First-principles data

amorphous hydrogenated silicon carbonitride (a-SiCN:H) containing 39 at.% hydrogen (Si36N22C28H54 model), reaction Si-C + HF → Si-F + H-C of one molecule with one Si-C bond, at one 1.85 Å bond picked as typical, with the attacked Si bonded to 1 H, 1 N and 2 C, and the leaving C to 1 H and 3 Si at angles of 106°, 110° and 116° to the bond, at the transition state by r2SCAN+rVV10 (remark: the glass is a bond-switching model) => imaginary frequency ω_i of the unstable mode in an otherwise rigid glass 325 cm^-1, r(Si_attacked–C_leaving) 2.04 Å, distance between the attacked Si and the F of the molecule 1.94 Å, distance between the F of the molecule and the transferred H 1.39 Å, separation between the departing carbon and the hydrogen being transferred 1.24 Å